| crystal | symmetry | case | method | remark | isotropic ¹²¹Sb hyperfine coupling constant [MHz] | b(¹²¹Sb) (hyperfine convention A∥ = a + 2b) [MHz] |
|---|---|---|---|---|---|---|
| diamond-cubic Ge | Fd-3m | Sb on Ge's site next to a vacancy of Ge, at the measured lattice, charge 0, spin 1/2, about Cs symmetry, nucleus: Sb with 3 Ge at 2.64 to 2.66 Å, part of the defect, 3.56 Å from the atom with the most spin | DD-PBE0 on HSE06 geometries | the isotropic part lacks core polarization | 183 | -5.92 |
| wurtzite AlN | P63mc | Sb on N's site, charge +2, spin 1, about Cs symmetry, nucleus: Sb with 4 Al at 2.44 to 2.56 Å, part of the defect and with the most spin | PBEsol on HSE06 geometries | the isotropic part lacks core polarization; in a test radical the isotropic part was over 25% off the all-electron value | 156 | -210 |